We ran r2SCAN+rVV10 on the band of the bend of OH bonded to Si (mixed with the Si-O stretch of OH bonded to Si; motion of the slab's own bonds; 2 modes per cell) at the reacting site before the step O-H* + HfCl4 → O-HfCl3* + HCl on SiO2(101) (α-cristobalite, 4.9 single silanols/nm²) (lateral cell size 1.6 nm²) (remark: such values missed their lab check in r2SCAN+rVV10) and found that its intensity-weighted harmonic frequency ΣI_iω_i/ΣI_i is 983 cm^-1.